Computed values

At the DFT (r2SCAN) level, potassium perruthenate (KRuO₄) [I4₁/a] shows a net spin moment of 0.17 Bohr magnetons per atom. At the N12 level, K₂NaCrF₆ [Fm3̄m] shows a net spin moment of 0.30 Bohr magnetons per atom. According to DFT (r2SCAN), Ca2RhF8 [C2/m] has a net spin moment of 0.09 Bohr magnetons per atom. At the DFT (r2SCAN) level, a (101) surface slab of TiHg (thickness ≈ 14 Å, Ag substituted for the outermost Hg) shows a net spin moment of 0.67 Bohr magnetons per atom. According to hybrid DFT (HSE06), Ru₂Co₃ [C2/m] has a net spin moment of 1.69 Bohr magnetons per atom. At the DFT (LDA) level, the (10-11) surface of Fe3Al [P63/mmc] (9.0 Å film) shows a net spin moment of 1.81 Bohr magnetons per atom. At the PBEsol+U level, V₂Ti₂O₇ [P1̄] shows a net spin moment of 0.36 Bohr magnetons per atom. According to DFT (PBEsol), the (001) surface of NdScO3 [Pnma] (11.1 Å film) has a net spin moment of 0.60 Bohr magnetons per atom. At the mBEEF level, the (110) surface of Hf4CoAg [P4/mmm] (8.9 Å film) shows a net spin moment of 0.17 Bohr magnetons per atom. At the DFT (r2SCAN) level, the (010) surface plane of MnFe₆Al₅ [Cmmm] (6.0 Å thick) shows a net spin moment of 1.45 Bohr magnetons per atom. At the DFT (PBEsol) level, Ru6Co6Cu3Ni [Fmm2] shows a net spin moment of 0.59 Bohr magnetons per atom. According to DFT (r2SCAN), TaCo8 [I4/mmm] has a net spin moment of 1.32 Bohr magnetons per atom.